First-principles data

Q: What does r²SCAN+rVV10 give for a (01$\bar{1}$3) slab of magnesium monoiodide (MgI) (P$\bar{3}$m1, #164)?
A: The surface energy is 0.18 J/m².

Task: estimate the r2SCAN result for V$_{8}$Al$_{4}$C$_{3}$N(10$\bar{1}$1) surface (P$\bar{3}$m1, #164).
Answer: surface energy 2.38 J/m²

Q: What does r2SCAN give for the (112) surface of CaOsSi3 (I4mm)?
A: The surface energy is 1.33 J/m².

Task: estimate the PBE result for the (001) surface of BaAl2Ge2 (I4/mmm) (another cut).
Answer: surface energy 0.77 J/m²

Task: estimate the r²SCAN+rVV10 result for the (01-18) surface of 6R-PbI2 (R-3m).
Answer: surface energy 0.21 J/m²

Q: What does r2SCAN give for PrGaGe(101) surface (I4$_{1}$md, #109)?
A: The surface energy is 1.02 J/m².

Q: What does PBE give for the (110) surface of Y3InN (Pm-3m)?
A: The surface energy is 1.38 J/m².

Q: What does PBE give for gamma′-TaCo$_{3}$(100) surface (no spin)?
A: The surface energy is 3.08 J/m².

Task: estimate the r2SCAN result for the (110) surface of MoGa4 (Im-3m) (another cut).
Answer: surface energy 1.50 J/m²

Task: estimate the PBE result for Sc$_{2}$Co(100) surface (I4/mcm, #140) (no spin).
Answer: surface energy 1.19 J/m²

Q: What does r2SCAN give for the (0001) surface of ScTaN2 (P63/mmc)?
A: The surface energy is 3.19 J/m².

Task: estimate the r²SCAN+rVV10 result for La$_{5}$P$_{4}$Se(105) surface (Immm, #71).
Answer: surface energy 0.82 J/m²

Q: What does r²SCAN+rVV10 give for the (0001) surface of RbRaBaPt (P3m1)?
A: The surface energy is 0.18 J/m².

Task: estimate the r²SCAN+rVV10 result for InTeI(100) surface (P2$_{1}$/c, #14).
Answer: surface energy 0.11 J/m²

Q: What does r²SCAN+rVV10 give for B1 lanthanum monosulphide(100) surface?
A: The surface energy is 0.80 J/m².

Q: What does PBE give for the (021) surface of Ba2Pt (Cmcm) (remark: perhaps lowered by a distortion)?
A: The surface energy is 0.35 J/m².

Q: What does r2SCAN give for the (100) surface of B2 NbRu (Pm-3m)?
A: The surface energy is 2.49 J/m².

Q: What does r2SCAN give for the (010) surface of CaB4O7 (Pmn21)?
A: The surface energy is 0.95 J/m².

Task: estimate the PBE result for NiCuBe$_{6}$(20$\bar{2}$1) surface (P$\bar{6}$m2, #187) (no spin).
Answer: surface energy 1.99 J/m²

Q: What does r2SCAN give for Cu3Au-type Pt$_{3}$Sn(211) surface?
A: The surface energy is 1.57 J/m².

Q: What does r²SCAN+rVV10 give for the (0001) surface of CsSrCu4Si2 (P63/mmc)?
A: The surface energy is 0.47 J/m².

Q: What does r²SCAN+rVV10 give for the (01-12) surface of Th2N2S (P-3m1)?
A: The surface energy is 1.31 J/m².

Q: What does r²SCAN+rVV10 give for RbTa$_{3}$SnSb$_{4}$(0001) surface (P6/mmm, #191) (another cut)?
A: The surface energy is 0.29 J/m².

Task: estimate the PBE result for the (10-12) surface of NiAs-type ScTe (P63/mmc).
Answer: surface energy 0.64 J/m²